Bi4Ge3O12 (space group I-43d); DFT (r2SCAN); distance to the convex hull: 0.0 meV per atom; E_coh: 4.49 eV per atom; density ρ: 7.06 g cm⁻³; formation energy with SOC: -1.499 eV per atom [experiment: density = 7.1 g/cm³ (single crystal)]
B-Ta₂O₅, O interstitial; r2SCAN with HSE06 band edges; 300 K emission peak width (FWHM) for capture of a VBM hole by the -2 charge state: 0.63 eV
triclinic C₇H₇LaN₂O₈ (01-1) (space group P-1, triclinic), top layer O, then H (out of HN), CH, O (out of HO), half a plane of C, CO, H (out of HO), N (out of HN), N and C; r2SCAN+rVV10; surface energy γ: 0.46 J/m^2
LaCuOSe (space group P4/nmm), Tb on La's site, in the growth that favours it most; r2SCAN with HSE06 band edges; energy of formation for net charge 0 with the electron chemical potential at the VBM: 0.16 eV
LiNbO3-type MgTiO₃ (space group R3c, rhombohedral), vacancy on the Ti sublattice, defect formation energy minimized over growth conditions; r2SCAN with HSE06 band edges (remark: further charges may be stable); energy of formation for net charge +4 with the electron chemical potential at the VBM: 1.15 eV; energy of formation for net charge +3 with the electron chemical potential at the VBM: 2.04 eV; energy of formation for net charge +2 with the electron chemical potential at the VBM: 3.13 eV; energy of formation for net charge +1 with the electron chemical potential at the VBM: 4.18 eV; energy of formation for net charge 0 with the electron chemical potential at the VBM: 6.05 eV; energy of formation for net charge -1 with the electron chemical potential at the VBM: 8.63 eV
ScNiP (space group Pnma), Ni and Sc on each other's sites, charge: 0; DFT (r2SCAN); E_f (close antisite pair): 3.83 eV
triclinic KGdMo₂O₈ (001), top layer K, then O; DFT (r2SCAN); surface energy γ: 0.24 J/m^2
orthorhombic Cu₂CdSiTe₂S₂ (space group Fmm2, orthorhombic), N on the Te site, defect formation energy minimized over growth conditions; r2SCAN with HSE06 band edges; energy of formation for net charge 0 with the electron chemical potential at the VBM: 2.94 eV; energy of formation for net charge -1 with the electron chemical potential at the VBM: 3.07 eV
tetragonal Y₃Ni₄B₄C₃ (103) (space group I4/mmm, tetragonal), top layer Y, then Ni; DFT (r2SCAN); work function Φ: 3.42 eV
orthorhombic Ca₃InP₃ (space group Pnma, orthorhombic), Cr on the In site, defect formation energy minimized over growth conditions; r2SCAN with HSE06 band edges; defect formation energy with EF halfway between the VBM and CBM: 0.40 eV
IrS2 (space group Pnma), F on S's site, site 4c at 0.49 0.25 0.72; r2SCAN with HSE06 band edges; no-phonon line energy for hole trapping by the defect in charge state 0: 0.79 eV; reorganisation energy λ for hole capture by a centre of charge 0: 0.11 eV; mean phonon energy Eph for capture of a hole by the 0 charge state: 32 meV; Huang–Rhys factor S (lower bound, hole capture, q = 0): 3.4; crossing-point barrier for nonradiative multiphonon hole capture by the center in charge state 0: 1.10 eV; PL peak position for radiative hole capture by the 0 charge state: 0.69 eV
Bi2W2O9 (space group Pbcn), Pb on Bi's site; r2SCAN with HSE06 band edges; ZPL position for electron capture by a center of charge 0: 2.56 eV; E_rel (e⁻ capture at q = 0): 0.88 eV; mean phonon energy ħω for electron capture at q = 0: 61 meV; lower limit of the Huang-Rhys parameter for electron capture at q = 0: 14.5; classical energy barrier to non-radiative electron capture by the defect in charge state 0: 0.81 eV; peak emission energy Eem for electron capture at charge 0 (if radiative): 1.68 eV
monoclinic SrNi₂(PO₄)₂·2H₂O (20-1) (space group C2/m, monoclinic), top layer half a plane of SrNi₂, then 2 O; r2SCAN+U; lowest empty surface level below the bottom of the conduction band: 1.21 eV; azimuthally averaged tensile surface stress: -0.1 N/m
Ta₂Ni₀.₂₅Si₀.₇₅ (space group I4/mcm, tetragonal), chemically disordered alloy; DFT (r2SCAN); mean separation between nearest-neighbor tantalum and nickel atoms: 2.62 angstrom; mean separation between nearest-neighbor tantalum and silicon atoms: 2.64 angstrom; average NN distance d(Ni–Ni): 2.47 angstrom; mean separation between nearest-neighbor nickel and silicon atoms: 2.43 angstrom; average NN distance d(Si–Si): 2.54 angstrom
Sr2RhSbO6 (space group P21/c), (001) surface, ending in Sr2O2 over 2 O, from the bulk band edges; DFT (r2SCAN); VBM depth below vacuum: 2.73 eV
rhombohedral MgTi₂(PO₄)₃ (10-14) (space group R-3c, rhombohedral), top layer O, then TiO, from the bulk band edges; DFT (r2SCAN); VBM depth below vacuum: 4.59 eV